HgGeS [P2$_{1}$/m, #11]
functional: HSE06
theoretical direct band gap: 1.57 eV

Be$_{12}$Sn$_{2}$O$_{15}$ [P3m1, #156]
functional: HSE06
theoretical direct band gap: 4.74 eV